Simulation summary

Q: What does r²SCAN give for RbCoW₂O₈ in C2/m, monoclinic?
A: The magnetic moment per atom is 0.33 Bohr magnetons per atom.

Q: What does MACE-MPA-0 (machine-learned potential) give for MgAgAs-type LuNiSb ((111) in-plane biaxial strain of +3.6%, no out-of-plane cell relaxation) (remark: without LO-TO splitting)?
A: The highest-frequency Γ mode without LO–TO splitting is 167 cm-1.

Q: What does PET-OMat-S (machine-learned potential) give for hcp Au in P63/mmc (+0.8% biaxial strain in the (11-20) plane) (remark: without LO-TO splitting)?
A: The highest-frequency Γ mode without LO–TO splitting is 130 cm-1.

Q: What does GGA-PBE give for WMoCo₂Al₄ in Pmm2, orthorhombic (biaxial ε∥ = +0.5%, (001) plane) (remark: not the ground state)?
A: The theoretical band gap is 0.00 eV.

Task: estimate the PBEsol+SOC result for GeTaCSn in P3m1.
Answer: electronic density of states near the Fermi level (within about 0.2 eV) 0.470 states/eV per atom and Fermi-surface average of vF 4.387 10⁵ m/s

Q: What does PET-MAD-S 1.6 (machine-learned potential) give for PbCdGeSe4 in I-4?
A: The volume per atom is 32.0 Å³/atom.

Task: estimate the GGA-PBE result for wurtzite magnesium sulphide in P6₃mc, hexagonal.
Answer: bulk modulus 54 GPa
Measurements on MgS (Fm-3m) find a bulk modulus of 78.9 GPa.

Task: estimate the PBE+rVV10L result for a 2D sheet of molybdenum ditelluride (MoTe₂).
Answer: electronic density of states near the Fermi level (within about 0.2 eV) 0.241 states/eV per atom